Simulation summary

Crystal & Space group & Method & Result \\
\hline
Pd4NiMo & P2/m, monoclinic & DFT-r2SCAN & mean atoms-in-molecules (AIM) basin volume for Mo 13.7 Å³; mean atoms-in-molecules (AIM) basin volume for Ni 11.6 Å³; mean atoms-in-molecules (AIM) basin volume for Pd 15.0 Å³ \\
AlPd5Nb & P4/mmm, tetragonal & DFT-r2SCAN & G-modulus 73.9 GPa; Young's modulus 195 GPa; ν 0.32; theoretical density 9.93 g/cm^3; hydrostatic bulk modulus 178 GPa; universal anisotropy index A^U 0.20 \\
BaRhP2O8 & C2/m, monoclinic & DFT-r2SCAN & bulk modulus B_0 73 GPa \\
In3Pt2TiY2 & Amm2, orthorhombic & DFT-r2SCAN & yttrium 4d occupation number per atom 2.1; normalized first moment of the occupied Y 4d projected density of states about E_F -2.63 eV; titanium 3d occupation number per atom 2.7; normalized first moment of the occupied Ti 3d projected density of states about E_F -2.03 eV; platinum 5d occupation number per atom 8.9; normalized first moment of the occupied Pt 5d projected density of states about E_F -3.75 eV \\
GaFeRh2 & Fm-3m, cubic & DFT-r2SCAN & Rh 4d partial density of states at the Fermi level per eV per Rh atom 1.04; Fe 3d partial density of states at the Fermi level per eV per Fe atom 1.51; Ga 4s partial density of states at the Fermi level per eV per Ga atom 0.015; Ga 4p partial density of states at the Fermi level per eV per Ga atom 0.19 \\
LaCuSe2 & P21/c & r2SCAN+rVV10 & single-crystal elastic constant C46 -1.7 GPa \\
Al4Sc5Y & P4/mmm, tetragonal & DFT-r2SCAN & yttrium 4d occupation number per atom 2.2; normalized first moment of the occupied Y 4d projected density of states about E_F -0.96 eV; scandium 3d occupation number per atom 1.9; normalized first moment of the occupied Sc 3d projected density of states about E_F -1.65 eV; aluminum 3p occupation number per atom 2.4; normalized first moment of the occupied Al 3p projected density of states about E_F -2.64 eV \\
Ga4IrSr & Pmma, orthorhombic & DFT-r2SCAN & imaginary part of the dielectric constant due to interband transitions at 0.5 eV 23; imaginary part of the dielectric constant due to interband transitions at 0.75 eV 13; imaginary part of the dielectric constant due to interband transitions at 1 eV 16; imaginary part of the dielectric constant due to interband transitions at 1.25 eV 16; imaginary part of the dielectric constant due to interband transitions at 1.5 eV 19; imaginary part of the dielectric constant due to interband transitions at 2 eV 28 \\